Simulation summary

| Crystal | Case | Method | Remark | Vertical level above valence band of amorphous InGaZnO4 (charge +1 to +2) [eV] | Relaxation energy after the vertical transition (charge +1 to +2) [eV] | Mass-weighted displacement ΔQ between the charge states (+2/+1) [amu^½ Å] |
|---|---|---|---|---|---|---|
| O vacancy in the vicinity of the a-InGaZnO4/a-SiO2 interface (model no. 2) | mixed Ga/In coordination (3 Ga, 1 In), 5.5 Å inside a-InGaZnO4 from interface 2 | HSE | one site in one model; one charge is only metastable; not converged with the cell's size; a lower structure may be missing; this method missed its lab check; includes rebonding | 1.77 | 1.97 | 17.1 |